A 2D sheet of MoReSe4 (uniaxial strain of +2.25% parallel to the shortest primitive vector) was studied in r2SCAN, where its density of states within about 0.2 eV of the Fermi level equals 0.543 states/eV per atom.